DFT results

diamond-cubic Ge, Bᵢ center, q = -1
functional: PBEsol
remark: rough, as its electronic state depends on the k-points
nearest-neighbor B–Ge distance: 2.06 Å
interatomic distance r_B–Ge (2nd nearest Ge): 2.06 Å
boron–germanium separation for the 3rd to 4th closest neighbouring germanium atoms: 2.15 Å